{"compound": "Ga2AlN3", "space_group": "Imm2", "method": "a search for surface states (r2SCAN)", "remark": "may differ on a face or cut of like energy", "theoretical surface electronic gap from a semilocal exchange-correlation functional [eV]": 2.62}
{"compound": "ZnGaPS", "space_group": "R3m", "method": "a search for surface states (r2SCAN)", "theoretical surface electronic gap from a semilocal exchange-correlation functional [eV]": 2.09}
{"compound": "AgIn3As2Te2", "space_group": "P-4m2", "method": "a search for surface states (r2SCAN, from the crystal's gap and with no slab)", "remark": "with no slab calculated", "theoretical surface electronic gap from a semilocal exchange-correlation functional [eV]": 0.00}
{"compound": "Al2GeSe", "space_group": "I-42d", "method": "a search for surface states (r2SCAN)", "remark": "may differ on a face or cut of like energy", "theoretical surface electronic gap from a semilocal exchange-correlation functional [eV]": 1.00}
{"compound": "Zn2GeO4", "space_group": "Pnma", "method": "a search for surface states (r2SCAN)", "theoretical surface electronic gap from a semilocal exchange-correlation functional [eV]": 2.24}
{"compound": "TiMoN2", "space_group": "Pmmn", "method": "a search for surface states (r2SCAN, from the crystal's gap and with no slab)", "remark": "with no slab calculated", "theoretical surface electronic gap from a semilocal exchange-correlation functional [eV]": 0.00}
{"compound": "β-NaFeO2-type MgSnN2", "method": "a search for surface states (r2SCAN)", "remark": "may differ on a face or cut of like energy", "theoretical surface electronic gap from a semilocal exchange-correlation functional [eV]": 1.27}
{"compound": "CaP", "space_group": "P-62m", "method": "a search for surface states (r2SCAN)", "theoretical surface electronic gap from a semilocal exchange-correlation functional [eV]": 0.57}
{"compound": "TlHoS2", "space_group": "R-3m", "method": "a search for surface states (r2SCAN+rVV10)", "remark": "4f levels left out", "theoretical surface electronic gap from a semilocal exchange-correlation functional [eV]": 1.66}
{"compound": "CaZn2As2", "space_group": "P-3m1", "method": "a search for surface states (r2SCAN)", "remark": "may differ on a face or cut of like energy", "theoretical surface electronic gap from a semilocal exchange-correlation functional [eV]": 0.87}
{"compound": "perovskite SrTaO2N", "method": "a search for surface states (r2SCAN)", "remark": "the crystal distorts in a learned potential", "theoretical surface electronic gap from a semilocal exchange-correlation functional [eV]": 1.17}
{"compound": "Th3AsN3", "space_group": "R-3", "method": "a search for surface states (r2SCAN)", "theoretical surface electronic gap from a semilocal exchange-correlation functional [eV]": 0.47}
{"compound": "BeCdSi2P4", "space_group": "I-4", "method": "a search for surface states (r2SCAN+rVV10)", "remark": "may differ on a face or cut of like energy", "theoretical surface electronic gap from a semilocal exchange-correlation functional [eV]": 1.27}
{"compound": "orthorhombic AgTaO3", "method": "a search for surface states (r2SCAN)", "remark": "may differ on a face or cut of like energy", "theoretical surface electronic gap from a semilocal exchange-correlation functional [eV]": 1.93}
{"compound": "AgIrS2", "space_group": "P21/m", "method": "a search for surface states (r2SCAN+rVV10)", "remark": "may differ on a face or cut of like energy", "theoretical surface electronic gap from a semilocal exchange-correlation functional [eV]": 0.84}
{"compound": "In2SbAs", "space_group": "P-4m2", "method": "a search for surface states (r2SCAN+rVV10, from the crystal's gap and with no slab)", "remark": "with no slab calculated", "theoretical surface electronic gap from a semilocal exchange-correlation functional [eV]": 0.00}